aqueous [TiCl6]²⁻, octahedral, singlet | B3LYP-D4/C-PCM with no outer waters | titanium–chlorine bond length: 2.375 Å
[TiOCl4]²⁻ dissolved in water, square pyramidal, singlet | B3LYP-D4/C-PCM with no outer waters | titanium–chlorine bond length: 2.414 Å | Ti–O bond length for the oxo ligand: 1.639 Å